DFT results

NbS2 (Cmcm, no. 63); r2SCAN+rVV10; bulk over shear modulus 1.60; longitudinal sound speed 4.61 km/s; transverse sound speed 2.69 km/s; mean sound speed 2.99 km/s; Debye temperature 330 K; minimum lattice thermal conductivity 0.77 W/(m K) [experimental value: NbS2 (phase not stated): Debye temperature = 265 K]
Zr2NbCu (P4/mmm, no. 123); r²SCAN (remark: metallic, and in good metals electrons carry most of the heat); bulk over shear modulus 5.02; longitudinal sound speed 4.46 km/s; transverse sound speed 1.77 km/s; mean sound speed 2.01 km/s; Debye temperature 225 K; minimum lattice thermal conductivity 0.63 W/(m K)